First-principles data

Within rVV10, monoclinic ordered Al<sub>2</sub>Se<sub>1.5</sub>S<sub>1.5</sub> in #8 (uniaxially strained by +0.5% along [001]) is found to have an energy relative to the unstrained cell of 0.156 meV/atom and a uniaxial stress, positive in tension of 0.450 GPa.